Within vdW-DF3-opt2, Fe7C3 (Pnma) is found to have a net magnetic moment μ of 1.15 Bohr magnetons per atom. Within B3LYP, 1T-titanium ditelluride (remark: it relaxed far from the starting structure) is found to have a net magnetic moment μ of 0.00 Bohr magnetons per atom.